Simulation summary

Task: estimate the r²SCAN+rVV10 result for a zero-bias junction of FE Hf0.5Zr0.5O2(001) (Pca2_1) with O-terminated IrO2(100) on both sides (8 cation planes thick, ordered alloy, rutile IrO2 strained to fit the film, abrupt single-domain model, polarization counted from cubic fluorite, with 1/2 N added for each outermost cation at its top interface, polarized toward the top interface, at the interface that the polarization points away from) (remark: not checked against measurements; the film reconstructed here).
Answer: interfacial Hf–O contact density (Hf in the film, O in the electrode) 6.3 per nm², minimum d(Hf–O) across the interface (film Hf, electrode O) 2.18 Å, mean interfacial bond length between film Hf and electrode O 2.43 Å, interfacial Zr–Ir contact density (Zr in the film, Ir in the electrode) 7.6 per nm², minimum d(Zr–Ir) across the interface (film Zr, electrode Ir) 2.92 Å and mean interfacial bond length between film Zr and electrode Ir 3.39 Å

Task: estimate the r²SCAN+rVV10 result for a zero-bias junction of FE Hf0.5Zr0.5O2(001) (Pca2_1) with O-terminated RuO2(100) on both sides (8 cation planes thick, ordered alloy, rutile RuO2 strained to fit the film, abrupt single-domain model, polarization counted from cubic fluorite, with 1/2 O removed for each outermost cation at its top interface, polarized away from the top interface, at the interface that the polarization points away from) (remark: not checked against measurements; the film reconstructed here).
Answer: interfacial Hf–O contact density (Hf in the film, O in the electrode) 5.0 per nm², minimum d(Hf–O) across the interface (film Hf, electrode O) 2.08 Å, mean interfacial bond length between film Hf and electrode O 2.11 Å, interfacial Zr–Ru contact density (Zr in the film, Ru in the electrode) 7.6 per nm², minimum d(Zr–Ru) across the interface (film Zr, electrode Ru) 2.89 Å and mean interfacial bond length between film Zr and electrode Ru 3.37 Å